DFT results

Formula & Space group & System & Functional & Remark & Result \\
\hline
Fe7Ni2 intermetallic & P-3m1 & (0001) face, 14.6 Å thick & DFT (PBEsol) & - & density of states N(E) averaged over approximately EF ± 0.2 eV 1.216 states/eV per atom; spin polarisation in the vicinity of the Fermi level -58.61 %; maximum local spin moment 2.793 Bohr magnetons \\
Ta2Nb9 intermetallic & C2/m & (001) face, 6.2 Å thick & DFT (r2SCAN) & - & density of states N(E) averaged over approximately EF ± 0.2 eV 0.968 states/eV per atom \\
Co3PtNi2 intermetallic & - & (001)-oriented slab, thickness: approx. 10 Å & hybrid DFT (HSE06) & doubtful: the run may have ended in a false, metastable or unconverged electronic or spin state & density of states N(E) averaged over approximately EF ± 0.2 eV 0.317 states/eV per atom; spin polarisation in the vicinity of the Fermi level -17.10 %; maximum local spin moment 2.222 Bohr magnetons \\
Mg4RhAu2Ag intermetallic & R-3m & - & DFT-LDA & - & density of states N(E) averaged over approximately EF ± 0.2 eV 0.330 states/eV per atom \\
AlSb (aluminum antimonide) & Cm & - & WC & doubtful & density of states N(E) averaged over approximately EF ± 0.2 eV 0.289 states/eV per atom \\
PtPd3 intermetallic & P-6m2 & - & rVV10 & - & density of states N(E) averaged over approximately EF ± 0.2 eV 2.049 states/eV per atom; average Fermi velocity 2.550 10⁵ m/s \\
La3Pd & Pnma & (100) surface, 3.6 Å film & r2SCAN+SOC & - & density of states N(E) averaged over approximately EF ± 0.2 eV 2.104 states/eV per atom \\
Pd2Au3Sn2 intermetallic & C2/m & (100) face, 9.2 Å thick & hybrid DFT (HSE06) & doubtful & density of states N(E) averaged over approximately EF ± 0.2 eV 0.225 states/eV per atom \\
Ba2CuN2 & I4/mmm & - & DFT-LDA & - & density of states N(E) averaged over approximately EF ± 0.2 eV 0.729 states/eV per atom \\
IrRh2 intermetallic & I41/amd & (001) face, 17.1 Å thick & DFT (PBEsol) & - & density of states N(E) averaged over approximately EF ± 0.2 eV 1.304 states/eV per atom \\
InBi intermetallic & I4/m & - & DFT (r2SCAN) & - & density of states N(E) averaged over approximately EF ± 0.2 eV 0.505 states/eV per atom \\
WMoPt4 & P4/mmm & (110) surface, 7.8 Å film & hybrid DFT (HSE06) & - & density of states N(E) averaged over approximately EF ± 0.2 eV 0.604 states/eV per atom \\
CoCu2 intermetallic & I4/mmm & (001) face, 16.5 Å thick & DFT (PBEsol) & - & density of states N(E) averaged over approximately EF ± 0.2 eV 0.874 states/eV per atom; spin polarisation in the vicinity of the Fermi level -62.52 %; maximum local spin moment 1.597 Bohr magnetons \\
HfCrS2Te2 & P2/m & - & DFT-LDA & doubtful: the k-mesh, or the interpolation on it, may be too coarse & density of states N(E) averaged over approximately EF ± 0.2 eV 0.465 states/eV per atom; spin polarisation in the vicinity of the Fermi level 52.57 % \\
CaZr4Zn5 intermetallic & P4/mmm & - & OFR2 & - & density of states N(E) averaged over approximately EF ± 0.2 eV 0.408 states/eV per atom \\
gamma′-Ni3Al & Pm-3m & (311) surface, 4.2 Å film & DFT (r2SCAN) & - & density of states N(E) averaged over approximately EF ± 0.2 eV 0.756 states/eV per atom; spin polarisation in the vicinity of the Fermi level -32.81 %; maximum local spin moment 0.606 Bohr magnetons \\